## gas-phase formation of Ru(NH2NH)Cl(CO)3 and HCl from RuCl2(CO)3 and N2H4 by protonolysis
CCSD(T)//ωB97X-D3(BJ) results
remark: the same calculation in ωB97M-V missed its lab check on activation energies; its basis overbinds saddles with such heavy atoms, so the barrier is probably too low
ΔH<sub>TS</sub> (298 K, singlet, step 2 of 2, vs. separated reactants): -68.4 kJ/mol

## gas-phase insertion pathway from CoCl<sub>2</sub> + SiF<sub>2</sub> to Co(SiClF<sub>2</sub>)Cl
ωB97M-V//ωB97X-D3(BJ) results
remark: this method missed its lab check on activation energies
H(TS) − H(separated reactants) at 298 K, quartet path, step 2 of 2: -71.9 kJ/mol

## the gas-phase ligand exchange Ni(CH3)Cl + Al(CH3)3 → Ni(CH3)2 + Al(CH3)2Cl
PW6B95-D3(BJ)//ωB97X-D3(BJ) results
remark: not checked against measurements
TS enthalpy at 298 K vs. separated reactants (triplet path, step 2 of 2): -35.7 kJ/mol

## metathesis reaction Pt(CH<sub>2</sub>CHCH<sub>2</sub>)<sub>2</sub> + GeH<sub>4</sub> → PtH(CH<sub>2</sub>CHCH<sub>2</sub>) + GeH<sub>3</sub>CH<sub>2</sub>CHCH<sub>2</sub> in the gas phase
PBE0-D3(BJ)//ωB97X-D3(BJ) results
remark: not checked against measurements
ΔH<sub>TS</sub> (298 K, singlet, step 2 of 2, vs. separated reactants): 70.1 kJ/mol

## the gas-phase reaction CoCp2 + Si(NH2)4 → Co(NH2)Cp + Si(NH2)3(cyclo[CHCHCHCHCH]), second reactant: a molecular model of an amino group; surface modeled: silicon nitride
ωB97M-V//ωB97X-D3(BJ) results
remark: not checked against measurements; DFT didn't confirm the whole path; the saddle lies below the separated products; another of the model's groups binds in the highest saddle, which may lie too low; part of the path wasn't followed, so the barrier may be higher
transition-state enthalpy at 298 K (relative to the separated reactants, doublet path): 123.8 kJ/mol

## Si(OCH<sub>3</sub>)<sub>4</sub> + SiH<sub>3</sub>N(CH<sub>3</sub>)<sub>2</sub> → Si(N(CH<sub>3</sub>)<sub>2</sub>)(OCH<sub>3</sub>)<sub>3</sub> + SiH<sub>3</sub>OCH<sub>3</sub> (ligand exchange, gas phase)
PBE0-D3(BJ)//ωB97X-D3(BJ) results
remark: not checked against measurements
ΔH<sub>TS</sub> (298 K, singlet, step 2 of 2, vs. separated reactants): 27.9 kJ/mol

## gas-phase ligand exchange TiCpCl3 + Al(CH3)3 → Ti(CH3)Cl3 + Al(CH3)2Cp
PW6B95-D3(BJ)//ωB97X-D3(BJ) results
remark: not checked against measurements; a lower saddle may exist
ΔH<sub>TS</sub> (298 K, singlet, step 2 of 2, vs. separated reactants): 115.1 kJ/mol

## gas-phase ligand exchange Ru(CH3)Cp(CO)2 + Zn(C2H5)2 → Ru(C2H5)Cp(CO)2 + Zn(C2H5)(CH3)
PBE0-D3(BJ)//ωB97X-D3(BJ) results
remark: not checked against measurements; DFT didn't confirm the whole path; a lower saddle may exist; part of the path wasn't followed, so the barrier may be higher
ΔH‡ (298 K, singlet, vs. separated reactants): 142.5 kJ/mol

## gas-phase reaction Ta(OH)<sub>2</sub>Br<sub>3</sub> + H<sub>2</sub>O → Ta(OH)<sub>3</sub>Br<sub>2</sub> + HBr
PBE0-D3(BJ)//ωB97X-D3(BJ) results
remark: the same calculation in ωB97M-V missed its lab check on activation energies; a lower saddle may exist
ΔH<sub>TS</sub> (298 K, singlet, step 1 of 2, vs. separated reactants): -10.3 kJ/mol

## gas-phase reaction Ru(C2H5)Cp(CO)2 + Si(NH2)(OSiH3)3 → Ru(NHSi(OSiH3)3)Cp(CO)2 + C2H6, second reactant: a molecular model of an amino group on oxide; surface modeled: silicon oxynitride
r2SCAN-D4//ωB97X-D3(BJ) results
remark: not checked against measurements
ΔH<sub>TS</sub> (298 K, singlet, step 3 of 3, vs. separated reactants): 36.8 kJ/mol

## the gas-phase oxygen transfer Ir(EtCp)(CO) + N2O → IrO(EtCp)(CO) + N2
r2SCAN-D4//ωB97X-D3(BJ) results
remark: the same calculation in ωB97M-V missed its lab check on activation energies; strong spin-orbit coupling is left out; a far lower saddle may exist
ΔH<sub>TS</sub> (298 K, singlet, step 2 of 2, vs. separated reactants): -37.5 kJ/mol

## ligand exchange Pt(acac)2 + SiCl<sub>4</sub> → Pt(acac)Cl + SiCl<sub>3</sub>OC(CH<sub>3</sub>)(CHC(CH<sub>3</sub>)(O)) in the gas phase, acac: acetylacetonate
ωB97M-V//ωB97X-D3(BJ) results
remark: not checked against measurements
ΔH<sub>TS</sub> (298 K, singlet, step 1 of 2, vs. separated reactants): 112.5 kJ/mol

## the gas-phase oxygen transfer CuI + N2O → CuOI + N2
r2SCAN-D4//ωB97X-D3(BJ) results
remark: the same calculation in ωB97M-V missed its lab check on activation energies; a far lower saddle may exist
TS enthalpy at 298 K vs. separated reactants (triplet path, step 1 of 2): 114.4 kJ/mol

## the gas-phase protolysis Ta(OH)3I2 + H2O → Ta(OH)4I + HI
PW6B95-D3(BJ)//ωB97X-D3(BJ) results
remark: the same calculation in ωB97M-V missed its lab check on activation energies
ΔH<sub>TS</sub> (298 K, singlet, step 2 of 2, vs. separated reactants): -14.0 kJ/mol

## the gas-phase ligand exchange MoOF4 + Al(C2H5)3 → MoO(C2H5)F3 + Al(C2H5)2F
ωB97M-V//ωB97X-D3(BJ) results
remark: not checked against measurements
ΔH<sub>TS</sub> (298 K, singlet, step 2 of 2, vs. separated reactants): -63.5 kJ/mol

## the gas-phase silylation Ir(acac)(cod) + SiH2Cl2 → Ir(SiHCl2)(cod) + Hacac, Hacac: acetylacetone (enol), acac: acetylacetonate, cod: 1,5-cyclooctadiene
r2SCAN-D4//ωB97X-D3(BJ) results
remark: not checked against measurements
ΔH<sub>TS</sub> (298 K, singlet, step 2 of 2, vs. separated reactants): 19.4 kJ/mol